{"formula": "a-O-Sr-Ti (20 at.% Sr and 20 at.% Ti, balance O)", "case": "Cu in an interstitial position, mean value for the sites sampled", "xc": "HSE06", "remark": "this method failed its lab check; a learned potential made the glass", "trap level Et − Ev (+2/+3) [eV]": 0.55, "trap depth Ec − Et (+2/+3) [eV]": 4.25, "trap level Et − Ev (+1/+2) [eV]": 2.03, "trap depth Ec − Et (+1/+2) [eV]": 2.77}
{"formula": "a-Ge0.32Sb0.33S0.35", "xc": "r2SCAN+rVV10", "remark": "a learned potential made the glass", "isochoric specific heat capacity from harmonic phonons at 500 K [J/(g K)]": 0.326, "isochoric specific heat capacity from harmonic phonons at 600 K [J/(g K)]": 0.328}
{"formula": "a-Sn0.53Ga0.37In0.1Ox", "xc": "r2SCAN with HSE06's shift", "remark": "a learned potential made the glass", "refractive index (633 nm)": 2.031}
{"formula": "a-Si0.79B0.21O1.9", "xc": "r2SCAN+rVV10", "remark": "a learned potential made the glass; the cells have voids", "isochoric specific heat capacity from harmonic phonons at 100 K [J/(g K)]": 0.272, "isochoric specific heat capacity from harmonic phonons at 150 K [J/(g K)]": 0.422, "isochoric specific heat capacity from harmonic phonons at 200 K [J/(g K)]": 0.550, "isochoric specific heat capacity from harmonic phonons at 250 K [J/(g K)]": 0.660, "isochoric specific heat capacity from harmonic phonons at room temperature [J/(g K)]": 0.755, "isochoric specific heat capacity from harmonic phonons at 400 K [J/(g K)]": 0.903}
{"formula": "amorphous La73Y18Al9 oxide", "xc": "r2SCAN+rVV10", "remark": "a learned potential made the glass", "mass density (ρ) [g/cm³]": 5.88}
{"formula": "amorphous Sb29Ge10Se61", "xc": "r2SCAN+rVV10", "remark": "a learned potential made the glass; this method failed its lab check; its conductivities tend to be low", "Allen-Feldman thermal conductivity at 100 K [W/mK]": 0.145, "Allen-Feldman thermal conductivity at 150 K [W/mK]": 0.154, "Allen-Feldman thermal conductivity at 200 K [W/mK]": 0.158, "Allen-Feldman thermal conductivity at 250 K [W/mK]": 0.160, "Allen-Feldman thermal conductivity at 400 K [W/mK]": 0.162, "Allen-Feldman thermal conductivity at 500 K [W/mK]": 0.163}
{"formula": "amorphous HfSiO4", "case": "interstitial C, mean over sites", "xc": "HSE06", "remark": "this method missed its lab check; a learned potential made the glass; only 3 of 6 sites gave a value", "vertical transition level (+2 → +1) relative to the valence band maximum [eV]": 5.05, "vertical charge transition level below the CBM, charge +2 to +1 [eV]": 0.92}
{"formula": "amorphous As30Ge24Te26Se20", "xc": "r2SCAN+rVV10", "remark": "a learned potential made the glass; this method failed its lab check; its conductivities tend to be low", "Allen-Feldman thermal conductivity at 100 K [W/mK]": 0.133, "Allen-Feldman thermal conductivity at 150 K [W/mK]": 0.141, "Allen-Feldman thermal conductivity at 200 K [W/mK]": 0.143, "Allen-Feldman thermal conductivity at 250 K [W/mK]": 0.145, "Allen-Feldman thermal conductivity at 400 K [W/mK]": 0.147, "Allen-Feldman thermal conductivity at 500 K [W/mK]": 0.147}
{"formula": "a-Sn0.59Mg0.21Si0.2O1.79", "xc": "r2SCAN+rVV10", "remark": "a learned potential made the glass; this method failed its lab check; its conductivities tend to be low", "κAF(300 K) [W/mK]": 0.768, "300 K thermal diffusivity [mm²/s]": 0.323}
{"formula": "a-Ti0.66Ta0.19Hf0.15O2.1", "xc": "r2SCAN+rVV10", "remark": "a learned potential made the glass", "mass density (ρ) [g/cm³]": 5.685, "Young's modulus [GPa]": 118.586, "average cation CN": 5.792, "avg. bond length [angstrom]": 1.978, "formation energy relative to the pure elements [eV per atom]": -3.307}
{"formula": "amorphous aluminum hafnium oxynitride (Hf/(Al+Hf) = 0.43, N/(N+O) = 0.5)", "xc": "r2SCAN+rVV10", "remark": "a learned potential made the glass", "isochoric specific heat capacity from harmonic phonons at 100 K [J/(g K)]": 0.130, "isochoric specific heat capacity from harmonic phonons at 150 K [J/(g K)]": 0.205, "isochoric specific heat capacity from harmonic phonons at 200 K [J/(g K)]": 0.269, "isochoric specific heat capacity from harmonic phonons at 250 K [J/(g K)]": 0.322, "isochoric specific heat capacity from harmonic phonons at room temperature [J/(g K)]": 0.362, "isochoric specific heat capacity from harmonic phonons at 400 K [J/(g K)]": 0.417}
{"formula": "amorphous Zr64Al17Sr14La5 oxynitride with 38% N", "xc": "r2SCAN+rVV10", "remark": "a learned potential made the glass", "average Born effective charge of Al [e]": 2.82, "average Born effective charge of La [e]": 4.21, "average Born effective charge of N [e]": -3.11, "average Born effective charge of O [e]": -2.52, "average Born effective charge of Sr [e]": 2.63, "average Born effective charge of Zr [e]": 4.61}
{"formula": "a-Ta0.6Nb0.33Zr0.07O2.46", "xc": "r2SCAN+rVV10", "remark": "a learned potential made the glass", "k_min(300 K) in the Cahill-Pohl model [W/mK]": 0.77, "high-temperature amorphous limit of thermal conductivity (Cahill–Pohl) [W/mK]": 0.83, "longitudinal sound velocity [km s⁻¹]": 4.16, "shear-wave velocity VS [km s⁻¹]": 2.33}
{"formula": "amorphous Al2O3", "case": "interstitial Co", "xc": "HSE06", "remark": "this method failed its lab check; a learned potential made the glass", "CTL standard deviation across sites, (+2/+1), relative to E_VBM [eV]": 0.31, "CTL standard deviation across sites, (+1/0), relative to E_VBM [eV]": 0.22}
{"formula": "a-Sb0.49Te0.29Se0.22", "xc": "r2SCAN+rVV10", "remark": "a learned potential made the glass", "isochoric specific heat capacity from harmonic phonons at 500 K [J/(g K)]": 0.217, "isochoric specific heat capacity from harmonic phonons at 600 K [J/(g K)]": 0.217}
{"formula": "a-Ti0.74Ba0.26O1.74", "xc": "r2SCAN+rVV10", "remark": "a learned potential made the glass; this method failed its lab check; its conductivities tend to be low", "Allen-Feldman thermal conductivity at 100 K [W/mK]": 0.391, "Allen-Feldman thermal conductivity at 150 K [W/mK]": 0.546, "Allen-Feldman thermal conductivity at 200 K [W/mK]": 0.660, "Allen-Feldman thermal conductivity at 250 K [W/mK]": 0.743, "Allen-Feldman thermal conductivity at 400 K [W/mK]": 0.880, "Allen-Feldman thermal conductivity at 500 K [W/mK]": 0.924}
{"formula": "a-Si0.54B0.36Zn0.1O1.72", "xc": "r2SCAN+rVV10", "remark": "a learned potential made the glass; the cells have voids; this method failed its lab check; its conductivities tend to be low", "Allen-Feldman thermal conductivity at 100 K [W/mK]": 0.384, "Allen-Feldman thermal conductivity at 150 K [W/mK]": 0.518, "Allen-Feldman thermal conductivity at 200 K [W/mK]": 0.613, "Allen-Feldman thermal conductivity at 250 K [W/mK]": 0.684, "Allen-Feldman thermal conductivity at 400 K [W/mK]": 0.819, "Allen-Feldman thermal conductivity at 500 K [W/mK]": 0.871}
{"formula": "a-In0.82Mg0.18O1.41", "xc": "r2SCAN+rVV10", "remark": "a learned potential made the glass; this method failed its lab check; its conductivities tend to be low", "Allen-Feldman thermal conductivity at 600 K [W/mK]": 0.894}
{"formula": "a-In0.85W0.1Al0.05O1.65", "xc": "r2SCAN with HSE06's shift", "remark": "a learned potential made the glass", "calculated Eg (Tauc) [eV]": 2.745, "refractive index (633 nm)": 2.101}
{"formula": "a-O-La-Si (18.2 at.% La and 18.2 at.% Si, balance O)", "case": "N in an interstitial position, site-averaged, EF at the VBM, chemical potential referenced to molecular N2", "xc": "r2SCAN", "remark": "the same calculation in HSE06 failed its lab check; a learned potential made the glass", "formation energy for q = +1 [eV]": 1.37, "formation energy for q = 0 [eV]": 3.24, "formation energy for q = -1 [eV]": 5.49, "formation energy for q = -2 [eV]": 8.32, "formation energy for q = -3 [eV]": 10.27}
{"formula": "amorphous silicon oxynitride (N/(N+O) = 0.78)", "xc": "r2SCAN+rVV10", "remark": "a learned potential made the glass", "isochoric specific heat capacity from harmonic phonons at 500 K [J/(g K)]": 0.957, "isochoric specific heat capacity from harmonic phonons at 600 K [J/(g K)]": 1.03}
{"formula": "amorphous Hf75Ta20La5 oxide", "xc": "r2SCAN+rVV10", "remark": "a learned potential made the glass", "dielectric constant (electronic part)": 4.39, "static dielectric constant": 20.2}
{"formula": "a-Ge0.26As0.39S0.35", "xc": "r2SCAN", "remark": "a learned potential made the glass", "static dielectric constant": 12.091}
{"formula": "amorphous aluminum magnesium oxynitride (Mg/(Al+Mg) = 0.3, N/(N+O) = 0.09)", "xc": "r2SCAN", "remark": "a learned potential made the glass", "static dielectric constant": 8.841}
{"formula": "amorphous In50Mg30W20 oxide", "xc": "r2SCAN+rVV10", "remark": "a learned potential made the glass; this method failed its lab check; its conductivities tend to be low", "Allen-Feldman thermal conductivity at 600 K [W/mK]": 0.795}
{"formula": "a-Si0.46La0.41Ta0.13O1.86", "xc": "HSE06", "remark": "a learned potential made the glass", "calculated electronic band gap taking tail states into account [eV]": 5.645}
{"formula": "a-B0.18C0.65N0.17 (2.546 g/cc)", "xc": "r2SCAN+rVV10", "remark": "a learned potential made the glass", "cell pressure [GPa]": 2.6}
{"formula": "a-Si-C (43 at.% C, balance Si, 2.589 g/cc)", "xc": "r2SCAN+rVV10", "remark": "a learned potential made the glass", "isochoric specific heat capacity from harmonic phonons at 500 K [J/(g K)]": 0.981, "isochoric specific heat capacity from harmonic phonons at 600 K [J/(g K)]": 1.03}
{"formula": "a-O-Si (33.3 at.% Si, balance O)", "case": "O-site vacancy", "xc": "HSE06", "remark": "this method missed its lab check; a learned potential made the glass; HSE06 spreads holes too much in silica; only 5 of 12 sites gave a value", "σ of the vertical level E − EV over sites, q = -1 → -2 [eV]": 0.53}
{"formula": "a-SiO₂-Al₂O₃-La₂O₃-B₂O₃ (14.9 mol% Al₂O₃, 11.7 mol% La₂O₃ and 3.2 mol% B₂O₃, balance SiO₂)", "xc": "r2SCAN+rVV10", "remark": "a learned potential made the glass", "dielectric constant (electronic part)": 2.67, "static dielectric constant": 7.81}
{"formula": "amorphous Ge35Te34S31", "xc": "r2SCAN+rVV10", "remark": "a learned potential made the glass", "mass density (ρ) [g/cm³]": 4.322, "Young's modulus [GPa]": 22.103, "mean coordination number ⟨r⟩": 2.707, "avg. bond length [angstrom]": 2.459, "formation energy relative to the pure elements [eV per atom]": -0.097}
{"formula": "amorphous Si67B33 oxynitride with 18% N", "xc": "r2SCAN+rVV10", "remark": "a learned potential made the glass", "isochoric specific heat capacity from harmonic phonons at 100 K [J/(g K)]": 0.259, "isochoric specific heat capacity from harmonic phonons at 150 K [J/(g K)]": 0.412, "isochoric specific heat capacity from harmonic phonons at 200 K [J/(g K)]": 0.546, "isochoric specific heat capacity from harmonic phonons at 250 K [J/(g K)]": 0.663, "isochoric specific heat capacity from harmonic phonons at room temperature [J/(g K)]": 0.764, "isochoric specific heat capacity from harmonic phonons at 400 K [J/(g K)]": 0.922}